With DFT-r2SCAN, we obtain for Mg4AgSn (space group No. 15) a stiffness coefficient c44 of 25.4 GPa, a stiffness coefficient c55 of 18.0 GPa, a stiffness coefficient c66 of 12.3 GPa, a stiffness coefficient c15 of 5.7 GPa, a stiffness coefficient c25 of -6.9 GPa and a stiffness coefficient c35 of -9.6 GPa.
Calculations on NaHg(SO4)F (space group No. 15) with r²SCAN shifted to the HSE06 gap yield a long-wavelength refractive index of 1.66, an optical permittivity ε_opt of 2.77, an index of refraction at 589 nm of 1.69, a long-wavelength Δn of 0.067, a birefringence at a wavelength of 589 nm of 0.075 and a constringence of 40.